PBEsol predicts that Mg2Sc2Ni (space group I4/mmm) (+2% biaxial strain in the (001) plane) has a density of states within about 0.2 eV of the Fermi energy of 0.551 states/eV per atom, a strain energy of 4.859 meV atom⁻¹ and a direction-averaged in-plane stress σ$_{ip}$ (positive for tension) of 2.133 GPa.

PBEsol predicts that NbNi$_2$Cu (space group I4/mmm) has a density of states within about 0.2 eV of the Fermi energy of 0.867 states/eV per atom, a mean Fermi velocity ⟨v$_F$⟩ of 1.940 10⁵ m/s, a G$_H$ of 70.94 GPa, a polycrystalline Young's modulus (Hill) of 191.8 GPa, a stiffness matrix element C11 of 265.8 GPa and a stiffness matrix element C12 of 192.3 GPa.

HSE06 gives ZnPt2In (space group Pmm2) a density of states within about 0.2 eV of the Fermi energy of 0.223 states/eV per atom and a mean Fermi velocity ⟨v$_F$⟩ of 12.81 10⁵ m/s.

r²SCAN predicts that HfTaN (space group Cmmm) (on the lattice of HfZrN) has a density of states within about 0.2 eV of the Fermi energy of 0.516 states/eV per atom, an intraband plasma frequency ω$_p$ (isotropic average) of 4.407 eV and a direction-averaged resistivity scaling figure of merit (ρ$_{0λ}$) of 12.63 10⁻¹⁶ Ω m².